DFT results

At the ωB97X-D3(BJ) level, the gas-phase ligand-exchange reaction SiF4 + BCl3 → SiClF3 + BCl2F shows a Si–F bond distance (reacting bond, first reactant) of 1.57 angstrom, a Mayer bond order of the reacting Si-F bond in the first reactant of 1.20, a Si partial charge in the first reactant (Hirshfeld scheme) of 0.69 e, a R_B–Cl (reacting bond in reactant 2) of 1.74 angstrom, a MBO of the reacting B–Cl bond in reactant 2 of 1.33 and a q_Hirshfeld(B) in reactant 2 of 0.16 e.
According to B3LYP-D4/C-PCM, the second transition state in the aqueous cleavage of the Si-F bond of Si(OH)3-F by acid hydrolysis with H3O⁺ (1 further explicit water, etchant at 1 mol/L, associative path; at this point: Si-F breaks and H transfer) has a Si(central)–F(leaving) bond length of 2.309 angstrom and a magnitude of the imaginary frequency ν‡ of 151 cm⁻¹.
At the ωB97X-D3(BJ) level, the product complex of the gas-phase protolysis SiF(OCH3)3 + CH3OH → Si(OCH3)4 + HF (singlet) shows a Si–F distance (bond broken in the reaction) of 3.71 angstrom, a silicon-fluorine bond order from Mayer analysis for the bond that the reaction breaks of 0.00, a H–O distance (bond broken in the reaction) of 1.62 angstrom, a hydrogen-oxygen bond order from Mayer analysis for the bond that the reaction breaks of 0.10, a separation of the silicon and oxygen atoms between which the reaction forms a bond of 1.65 angstrom and a Si-O Mayer bond order (bond formed by the reaction) of 1.07.
According to ωB97X-D3(BJ), the activated complex through which GaF3 and SiCl4 exchange ligands in the gas phase to form GaClF2 and SiCl3F (on the S = 0 spin surface) has a forming Si–F bond length of 1.80 angstrom and a Mayer bond order between the bond-forming Si and F atoms of 0.68.
At the ωB97X-D3(BJ) level, the transition state of the gas-phase ligand exchange InHF2 + SiH4 → InH2F + SiH3F (singlet path) shows a forming Si–F bond length of 1.85 angstrom and a Mayer bond order between the bond-forming Si and F atoms of 0.58.